Simulation summary

## gas-phase reaction VCl3(NiPr2) → VCl3 + NiPr2
ωB97M-V//PBE0-D3(BJ) results
remark: not checked against measurements; unsure, as CCSD(T) disagrees
bond dissociation enthalpy at 298 K: 252.7 kJ/mol
Gibbs energy of reaction at 298 K and 1 bar: 192 kJ/mol
Gibbs energy of reaction at 500 K and 1 bar: 150 kJ/mol
Gibbs energy of reaction at 700 K and 1 bar: 109 kJ/mol

## TaP (space group I41md, tetragonal), unsupported (112) film with a thickness of 1.74 nm, made, 16-atomic-layer slab, asymmetrically terminated, topmost layer Ta
PBEsol on rescaled r²SCAN geometries results
remark: this method missed its lab check on elements' work functions
work function (mean of the top and bottom faces): 4.21 eV

## gas-phase reaction BMe2(OiPr) → BMe(OiPr) + Me
a collision-limit estimate on PBE0-D3(BJ) results
remark: not checked against measurements
log10 of an upper bound on the high-pressure rate constant in s⁻¹ (200 °C): -27.1
log10 of an upper bound on the high-pressure rate constant in s⁻¹ (300 °C): -19.1
log10 of an upper bound on the high-pressure rate constant in s⁻¹ (400 °C): -13.5

## gas-phase dissociative electron attachment e⁻ + GaMe(iBu) → Ga(iBu) + CH3⁻
CCSD(T)//ωB97X-D3(BJ) results
remark: not checked against measurements
thermochemical threshold energy at 0 K: 1.39 eV

## clean (111) surface of copper, C atom (bonded to 3 H and C; one of 2 alike) of intact adsorbed acetylacetone (enol), adsorbate coverage of 1.14 per nm²
r²SCAN ΔSCF on r²SCAN+rVV10 geometries results
remark: not checked against measurements
core-level C 1s binding-energy shift (relative to C bonded to 3 H and C in gaseous Hacac, 1.50 Å from its heavy neighbour, after adding the adsorbate-free surface's work function): -1.02 eV
initial-state part of the C 1s shift (relative to C bonded to 3 H and C in gaseous Hacac, 1.50 Å from its heavy neighbour, after adding the adsorbate-free surface's work function): 1.11 eV
final-state (screening) part of the C 1s shift (relative to C bonded to 3 H and C in gaseous Hacac, 1.50 Å from its heavy neighbour, after adding the adsorbate-free surface's work function): -2.13 eV

## wurtzite GaN (space group P63mc, hexagonal), interstitial rhodium atom, net magnetization 0 μB (q = +3), 1 μB (q = +2)
DD-r²SCAN results
remark: such values missed their lab check
emission width at 0 K (electron capture at charge +3): 0.41 eV

## gaseous AlMe2(NH3)⁺, singlet, cation of: amminedimethylaluminium
ωB97X-D3(BJ) results
Hirshfeld charge on the Al atom: 0.73 e
Hirshfeld charge on each methyl ligand: -0.08 e
Hirshfeld charge on the ammine ligand: 0.43 e

## clean Al(110) surface after uptake of 8.9 O atoms/nm², removal of one surface atom as Al(g), 0.90 nm² surface cell
RPBE//r²SCAN+rVV10 results
remark: not checked against measurements; a rebuilt layer, which a real surface needn't reach; an upper bound
removal energy (at the easiest site found, with any ligands taken from the surface): 3.16 eV

## a-Si2N2O with mixed termination (1.7 NH2 + 3.4 OH + 3.4 NH per nm²), reaction O-H* + SiHCl3 → O-SiHCl2* + HCl, 1.18 nm² slab cell, gas phase at 10 Pa
transition-state theory on r²SCAN+rVV10 results
remark: not checked against measurements; its edge-sharing tetrahedra may be unusually reactive; one patch of a glass that a learned potential made; the adsorbed by-product has given its proton to another atom; the slab has a lower form
Arrhenius activation energy of desorption of the gaseous product (250 °C): 0.67 eV
log10 of the prefactor of desorption of the gaseous product in s⁻¹ (250 °C): 16.0
log10 of the rate constant of desorption of the gaseous product in s⁻¹ (250 °C): 9.6

## Si(100)-(2×1):H with one H per dimer atom, acetic acid adsorbed, 1.18 nm² slab cell, gas phase at 10 Pa
transition-state theory on HSE06-D3(BJ)//r²SCAN+rVV10 results
remark: not checked against measurements
log10 of the equilibrium fractional coverage by the intact molecule, ignoring reactions (250 °C): -8.9

## amorphous WO3 slab with a surface OH density of 4.1 per nm², modeling the native oxide on tungsten, reaction O-H* + MoO2Br2 → O-MoO2Br* + HBr, 1.46 nm² supercell
rev-vdW-DF2//r²SCAN+rVV10 results
remark: r2SCAN+rVV10 missed its lab check on barriers; one patch of a glass that a learned potential made
activation barrier (from the adsorbed state): 0.63 eV
transition-state energy (relative to the separated reactants): 0.05 eV

## SiOF2⁺ formation from gas-phase SiF3O (e⁻ + SiF3O → SiOF2⁺ + F + 2e⁻)
PBE0-D3(BJ)//ωB97X-D3(BJ) results
remark: not checked against measurements
thermochemical threshold energy at 0 K: 15.68 eV